{"compound": "K2MnPI", "space_group": "Ima2", "method": "GGA-PBE", "remark": "not the ground state; doubtful", "mh* (harmonic average over directions) [m_e]": 2.516}
{"compound": "Ga4Se3S", "space_group": "P3m1", "method": "LDA", "mh* (harmonic average over directions) [m_e]": 0.253}
{"compound": "monoclinic LiNaAs₂Se₄", "space_group": "Cm, no. 8", "system": "+2% uniaxial strain along [010], other dimensions held", "method": "mBJ", "mh* (harmonic average over directions) [m_e]": 0.656}
{"compound": "Y2InGaO6", "space_group": "P-6m2", "system": "+0.5% biaxial strain in the (10-10) plane", "method": "GGA-PBEsol", "mh* (harmonic average over directions) [m_e]": 1.164, "strain energy Es [meV/atom]": 0.389, "average of the two in-plane principal stresses (tension taken as positive) [GPa]": 1.122}